Simulation summary

1. MgZnSe2 in P-4m2, Cr on Zn's site, an ordered alloy: r2SCAN+rVV10 d_min(Cr–Se), q = +1 2.44 Å, Δr(Cr) from the lattice site, q = +1 0.14 Å, d_min(Cr–Se), q = 0 2.51 Å, Δr(Cr) from the lattice site, q = 0 0.03 Å, d_min(Cr–Se), q = -1 2.57 Å, Δr(Cr) from the lattice site, q = -1 0.03 Å